Computed values

Calculations on cubic BHf2Ru6 (space group Fm-3m) with WC yield a formation energy from the elements of -0.39 eV/atom.
Calculations on rhombohedral C2CaN4Zn (space group R-3m) (m/n superlattice, m = 2, n = 2) with PET-OMat-S (machine-learned potential) yield a formation energy from the elements of -0.49 eV/atom.
Calculations on cubic BaH6IrLi (space group F-43m) with PET-MAD-S 1.6 (machine-learned potential) yield a formation energy from the elements of -0.55 eV/atom.
Calculations on RhPtNi2Ge2 (space group P4mm) with PET-OMat-S (machine-learned potential) yield a formation energy from the elements of -0.41 eV/atom.
With HSE06, we obtain for monoclinic Al2Ca3GaO14Si2Ta (space group C2) a formation energy from the elements of -3.02 eV/atom.
With PBEsol, we obtain for trigonal Hg2MgO6Zn3 (space group P3m1) a formation energy from the elements of -1.21 eV/atom.
Calculations on tetragonal Au2GeTe4Zn (space group I-42m) with vdW-DF2 yield a formation energy from the elements of -0.15 eV/atom.
Calculations on C3Si5Ge8 (space group R3m) with r2SCAN+rVV10 (remark: doubtful: it includes the strain energy of another functional's geometry) yield a formation energy from the elements of 0.43 eV/atom.